Computed values

half-Heusler RhScTe by r²SCAN => calculated density 7.41 g/cc, decomposition energy ΔEd (compound minus competing phases) -83 meV atom⁻¹, E_coh 5.10 eV/atom